DFT results

Be on Al's site in zinc-blende AlP (F-43m) (charge -1) was studied in PBEsol, where its on-site force constant of Be (in any direction) equals 7.4 eV/Å².
Selenium substituting for carbon in 4H-SiC (most favourable atomic arrangement for each defect charge) was studied in DD-r²SCAN (remark: not checked against measurements), where its relaxation volume (charge +1, Fermi level at the valence band top) equals 13.9 Å³, its relaxation volume (charge +1, Fermi level at the conduction band bottom) equals 14.3 Å³, its slope of the formation energy with tensile biaxial strain in the (001) plane (charge +1, Fermi level at the valence band top) equals -411 meV/%, its slope of the formation energy with tensile strain under uniaxial stress along [100] (charge +1, Fermi level at the valence band top, minimum over orientations) equals -168 meV/% and its slope of the formation energy with tensile strain under uniaxial stress along [100] (charge +1, Fermi level at the valence band top, maximum over orientations) equals -156 meV/%.
Within transition-state theory on r²SCAN+rVV10, the reaction Hf(MeCp)2Me(OMe) → Hf(MeCp)2(OMe)* + Me* (Hf(MeCp)2Me(OMe) = methoxo(methyl)bis(methylcyclopentadienyl)hafnium) at a full inhibitor layer of butanethiol (bound by BuSH → C4H9S* + ½ H2; 6.1 per nm²), less one molecule per cell, on bare Cu(111) (1.48 nm² cell, gas at 10 Pa) (remark: not checked against measurements; a lower path may exist; a product has no bond to the surface, and might desorb; a surface atom is drawn up, over an unknown barrier; an unconfirmed saddle; with estimated vibrations) is found to have a log10 of the reverse rate constant in s⁻¹ (250 °C) of 0.3.
Within r²SCAN, the polar Pca2₁ phase of ZrO2 with 3.12 cat.% In and 3.12 cat.% Nb (fully relaxed, single Zr30InNbO64 SQS) (remark: not checked against measurements) is found to have a mean optical permittivity of 5.07.
the surface reaction Co(CO)3(NO)_ads → Co(CO)2(NO)_ads + CO_ads over Co(0001) was studied in RPBE//rev-vdW-DF2 (remark: this method puts whole depositions too far uphill; a ligand is bound by another atom than usual), where its reaction energy (each species adsorbed separately) equals -0.72 eV.
Within RPBE ΔSCF on r²SCAN+rVV10 geometries, a C atom (in CO; bonded to O, and to Ru of the surface) of reacted COS (split into CO (on Ru) and S (on Ru)) on uncovered (0001) face of ruthenium (coverage 0.99 × 10¹⁴ cm⁻²) (remark: its lab check passed, but had no case like this; other products may be lower) is found to have a core-level C 1s binding energy (from the Fermi level, calibrated to one measured line) of 285.44 eV.
Within HSE06, phosphorus substituting for oxygen in ZrHfO4 (No. 65) (site 4g, first coordination shell of 1 Hf and 2 Zr, d_avg = 2.10 Å) (remark: an unsure finite-size correction; the host's gap may be too narrow; not checked against measurements) is found to have a transition level above valence band (+5/+3) of 3.11 eV and a transition level below conduction band (+5/+3) of 2.21 eV.
Within r²SCAN + Landauer transport, Ni substituting for Al at the asymmetric 52.2° grain boundary (3 -4 0)/(2 -11 10) (Σ75) in CsCl-type NiAl (lowest arrangement found, 6.5 antisite atoms per nm²) (remark: this method missed its lab check on pure metals' clean boundaries; includes any change in the boundary's own structure; a lower structure may exist; may depend on the cell's size; may not be converged) is found to have a specific resistance added to the clean boundary's of 0.158 fΩ m².
Within ωB97M-V/C-PCM//B3LYP-D4, the aqueous cleavage of the Si-O bond of Si(CH3)(OH)2-OSiH3 (a cluster model of a low-k organosilicate) by water (helped by H3PO4) (3 further explicit waters, etchant at 1 mol/L, an alternative to the lowest path found, direct path with no adduct) (remark: this method missed its lab check) is found to have a Gibbs energy barrier at 25 °C (largest rise from the reactants or any minimum reached first) of 116.0 kJ/mol.
Interstitial Ta in WO3 (P21/c) (with the pure elements as reservoirs) was studied in HSE06 (remark: a lower state may be missing; an unsure finite-size correction; a hybrid suits this metal reservoir poorly; not checked against measurements), where its formation energy with Fermi level in mid gap equals -9.04 eV, its most stable charge with Fermi level in mid gap equals 5 e and its formation energy with Fermi level at valence band top (charge +5) equals -16.83 eV.
Within r²SCAN+rVV10, tetragonal P42/nmc HfO2 with Mg substituting 3.12% of the cation sites and charge-compensating vacancies on 1.56% of the O sites (in-plane lattice fixed to the polar phase's (111) plane at +3% biaxial strain, most stable orientation of this phase, one Hf31MgO63 special quasirandom structure) (remark: not checked against measurements; the tetragonal cell is distorted, and is tetragonal only on average) is found to have a theoretical band gap (counting any defect levels) of 4.60 eV.
Within LAK + Boltzmann transport with a constant relaxation time, Co2LaB2 (No. 139) (r2SCAN-relaxed structure) (remark: the same calculation in r2SCAN missed its lab check on Hall coefficients for a constant mean free path) is found to have an ordinary weak-field Hall coefficient at 295 K (negative if electron-like) (field along a) of 0.283 ×10⁻¹⁰ m³/C, an ordinary weak-field Hall coefficient at 295 K (negative if electron-like) (field along c) of 4.10 ×10⁻¹⁰ m³/C and an ordinary weak-field Hall coefficient at 295 K (negative if electron-like) (averaged over directions) of 1.56 ×10⁻¹⁰ m³/C.
Within r²SCAN+rVV10, the reaction La-O + HF → La-F + H-O of one molecule with one La-O bond in La2O3 in the amorphous state (single site chosen for a low-energy TS and product: bond length 2.39 Å, La under attack bound to 6 O, departing O bound to 3 La with angles of 105° and 106° to that bond) (remark: this method missed its lab check on reaction energies; a learned potential made the glass; other bonds change too; the search is unsure in glasses with a metal; the molecule falls apart with no barrier; the attacked bond doesn't fully break) is found to have a free energy of reaction (each gas at 1 bar, 25 °C) of -2.70 eV, a free energy of reaction (each gas at 1 bar, 400 °C) of -2.12 eV and a free energy of reaction (each gas at 1 bar, 900 °C) of -1.38 eV.
the ligand-exchange equilibrium [MoO3F(H2O)]⁻ + HF ⇌ [MoO2F2(OH)]⁻ + H2O in water was studied in LC-ωPBE-D3(BJ)/SMD//B3LYP-D4 with no outer waters (remark: not checked against measurements, and ωB97M-V/SMD's mean absolute error on binding constants is 8.1 log units), where its log10 of the equilibrium constant at 25 °C equals 6.6.
Within transition-state theory on optB88-vdW//r²SCAN+rVV10, MoO2Cl2 adsorbed on a full inhibitor layer of 1,2,4-triazole (bound by triazole + NH2* → C2H2N3* + NH3; 3.4 per nm²), less one molecule per cell, on NH2/NH-terminated amorphous Si3N4 (4.3 NH2/nm², 4.3 NH/nm²) (slab cell with a surface area of 1.16 nm²) (remark: not checked against measurements; one patch of a glass that a learned potential made; the slab has a lower form; with estimated vibrations) is found to have a Arrhenius activation energy of molecular desorption (400 °C) of 1.45 eV, a log10 of the rate constant of molecular desorption in s⁻¹ (250 °C) of 4.2, a log10 of the rate constant of molecular desorption in s⁻¹ (400 °C) of 7.3 and a log10 of the rate constant of molecular desorption in s⁻¹ (550 °C) of 9.3.
the elementary step CH3CHCH* → CH2CHCH* + H* on Si-terminated MoSi2(10-11) (hexagonal phase) was studied in rev-vdW-DF2 (remark: not checked against measurements), where its reaction energy (each species adsorbed separately) equals 0.02 eV.
Within RPBE//r²SCAN+rVV10, the etch reaction CuCl2(s) + NMe3(g) → CuCl2(NMe3)(g) of bulk solid CuCl2 (C2/m) (remark: only r2SCAN+rVV10 has a lab check's verdict) is found to have an overall reaction energy per atom removed of -0.30 eV.
Within r²SCAN molecular dynamics, the recoil ejection of O from the surface of bare monoclinic HfO2(-111) (kick along the outward normal to the O atom, which has 3 O-Hf bonds to the surface and lies 0.46 Å below the highest atom, 1.31 nm² cell at 0 K, one trajectory after a recoil of 10.77 eV) is found to have a force pulling the O back (at 56.74 fs) of 0.47 eV/Å and a force pulling the O back (at 71.35 fs) of 0.24 eV/Å.
gaseous Sn(SiH3)4 (name: tetrakis(silyl)tin) was studied in ωB97M-V without VV10//ωB97X-D3(BJ), where its dipole moment equals 0.00 D.
HNMe2 adsorbed on hydroxylated β-Ga2O3(010), with 5.8 terminal OH and 5.8 bridging OH per nm² (molecular adsorbate, areal density 0.73 nm⁻²) was studied in RPBE-D3//r²SCAN+rVV10 (remark: not checked against measurements), where its adsorption energy (negative if bound) equals -1.10 eV.
Within ωB97M-V/SMD//B3LYP-D4 with no outer waters, the conversion of aqueous [Ni(H2O)6]²⁺ to [Ni(C2H4NO2)(H2O)4]⁺ with uptake of one C2H4NO2⁻ and loss of 2 H2O (ligand, in any protonation state: acetohydroxamate) (remark: this method missed its lab check; the method's mean absolute error on like measurements is 8.1 log units; a structure keeps a stray imaginary mode) is found to have a log10 of the binding constant at 25 °C of 17.3 and a standard Gibbs energy of reaction at 25 °C of -98.9 kJ/mol.
Within r²SCAN on r²SCAN+rVV10 geometries, a surface O atom (bonded to H and 2 Zr; level with the surface's top heavy atom; one of 3 alike) of hydroxylated monoclinic ZrO2(-111), with 4.5 bridging OH per nm² is found to have a Bader charge of O (ground state) of -1.29 e and a Bader charge of O (with the core hole, counting its charge) of -1.00 e.
the reaction ZnFBr(g) + e⁻ → ZnBr⁻(g) + F(g) was studied in B2GP-PLYP-D3(BJ)//ωB97X-D3(BJ) (remark: not checked against measurements), where its thermochemical threshold energy at 0 K equals 2.90 eV.
TS2 (Sn–O bond cleavage, SnO2 model cluster Sn(OH)3-OSn(OH)3, aqueous F⁻ etchant) (3 further explicit waters, etchant at 1 mol/L, a path on which the metal first binds the new group; at this point: Sn-O breaks) was studied in ωB97M-V/SMD//B3LYP-D4, where its Sn-O Wiberg bond order (bond to the leaving group) equals 0.07, its intrinsic atomic orbital charge on the central Sn equals 1.98 e and its intrinsic atomic orbital charge on the leaving O equals -0.72 e.
Within r²SCAN+rVV10, the wurtzite polymorph of Al0.67Sc0.33N with P substituting for 4.17 of every 100 anions (single-domain, fully relaxed Al32Sc16P2N46 supercell, one special quasi-random structure) (remark: not checked against measurements) is found to have an elastic constant C11 of 301 GPa, an elastic constant C12 of 148 GPa, an elastic constant C13 of 121 GPa, an elastic constant C33 of 232 GPa and an elastic constant C44 of 95 GPa.
the gas-phase dissociation MoO2Me → Mo(O)Me + O was studied in CCSD(T)//ωB97X-D3(BJ) (remark: not checked against measurements; some of this molecule's thresholds have a large triples correction), where its bond dissociation energy at 0 K equals 6.64 eV.
A Zr atom (bonded to 3 N and 5 C) of intact adsorbed ZrCp(NMe2)3 on uncovered (111) face of rhodium (coverage 1.01 × 10¹⁴ cm⁻²) was studied in RPBE ΔSCF on r²SCAN+rVV10 geometries (remark: its lab check passed, but had no case like this; its calibration, in a metal, may not carry over; less sure for a transition metal in a compound), where its core-level Zr 3d5/2 binding energy (from the Fermi level, calibrated to one measured line) equals 180.44 eV.
Within HSE06, polar orthorhombic (Pca21) ZrO2 with Ca on 9.38% of the cation sites and compensating vacancies on 4.69% of the O sites (fully relaxed, single Zr29Ca3O61 SQS) (remark: not checked against measurements; the polar phase is strongly distorted; uncertain, as one strain is very soft) is found to have a Hill bulk modulus of 159 GPa and a Hill shear modulus of 70 GPa.
The reaction PH3(g) → PH2* + H* (dissociative adsorption; PH2 goes to the Si atom and H to the Ge atom) at neighbouring atoms of two dimers in one row (bare Si and bare Ge) on bare silicon (001) wafer surface, 2×1 reconstructed (lateral cell area of 2.36 nm²) was studied in HSE06-D3(BJ)//r²SCAN+rVV10 (remark: r2SCAN+rVV10 missed its lab check on barriers; a state with two lone dangling bonds may have a lower, spin-polarized form), where its activation barrier (from the adsorbed state) equals 0.71 eV, its transition-state energy (relative to the separated reactants) equals -0.69 eV and its reverse barrier equals 1.13 eV.
wurtzite AlN with Sc on 29.2% of the cation sites (stress-free, one quasi-random Al34Sc14N48 cell, single domain) was studied in r²SCAN+rVV10, where its clamped-ion piezoelectric constant e33 equals -0.51 C/m², its internal-strain part of the piezoelectric constant e33 equals 2.83 C/m² and its clamped-ion elastic constant C33 equals 377 GPa.
Be,O-codoped wurtzite AlN with 8.33% of the cation sites occupied by Be and 8.33% of the anion sites by O (fully relaxed, single Al44Be4N44O4 SQS) was studied in PBEsol, where its static permittivity perpendicular to c (at fixed strain) equals 8.45 and its static permittivity along c (at fixed strain) equals 9.90.
Within r²SCAN+rVV10, one Ag atom on free-standing monolayer 1T-HfSe2 with one Se vacancy in the upper face (remark: this method missed its lab check) is found to have a binding energy (at its deepest site, against the free atom, positive if bound) of 3.28 eV, an energy relative to the free atom (at the transition state for passing through) of -0.91 eV, an energy relative to bulk Ag (at its deepest site) of -0.11 eV, an energy relative to bulk Ag (at the transition state for passing through) of 2.26 eV, an energy relative to an adatom on the pristine sheet (at its deepest site) of -1.78 eV and an energy relative to an adatom on the pristine sheet (at the transition state for passing through) of 0.59 eV.